At the the Bethe-Salpeter equation for an X-ray absorption spectrum (on r²SCAN's bands) level, B1 F7 S1 [P3m1, No. 156] shows a S K-edge XANES first-peak cross section (BSE) of 1.51 Mb.
At the the Bethe-Salpeter equation for an X-ray absorption spectrum (on r²SCAN's bands) level, GeS2F12 [Pnnm] (element: S) shows a S K-edge XANES first-peak cross section (BSE) of 1.52 Mb.